We ran DFT (LDA) on a neutral H interstitial in PtNi6Ge (P-6m2) (24-atom cell, from the pure elements) (remark: doubtful: it includes the strain energy of another functional's geometry) and found that its E_form is -0.56 eV.
When the (110) surface of intermetallic CaY2Ru (P4/mmm) (9.6 Å film) is calculated with DFT-HSE06 (remark: doubtful: it includes the strain energy of another functional's geometry), the specific surface energy is 0.99 J m-2.
We ran HISS on the (010) surface of Ag2SnTe3 (Fdd2) (13.5 Å film) and found that its electron affinity (EA) is 4.65 eV.
When SrMg2AsP (Cmmm) is calculated with DFT-HSE06, the E_f is -0.96 eV per atom.